When a neutral Sc vacancy in Ge₂NSc₂V₂ (I4/mmm) (35-site supercell) is calculated with DFT-r2SCAN, the density of states within about 0.4 eV of the Fermi level is 0.749 states/eV per atom.
We ran r2SCAN+D3(BJ) on the neutral vacancy in gold (R-3m) (27-site supercell) (remark: doubtful) and found that its density of states within about 0.4 eV of the Fermi level is 0.244 states/eV per atom.